DFT results

Calculations on MnK2S2 [Ibam, No. 72] with LAK yield a theoretical band gap of 2.2 eV.

With MACE-MPA-0 (machine-learned potential), we obtain for Hg3Mg2S2Te3 [R3m, No. 160] a formation energy of -0.5 eV per atom.

Calculations on BiCdPb3 [P21/m, No. 11] with SevenNet-l3i5 (machine-learned potential) (remark: doubtful: it relaxed to a cell whose proportions differ from the given one's by over 8%) yield a formation energy of 0.0 eV per atom.

With hybrid DFT (HSE06), we obtain for Ag3GeF7 [R3m, No. 160] (remark: doubtful: it includes the strain energy of another functional's geometry) a formation energy of -1.7 eV per atom.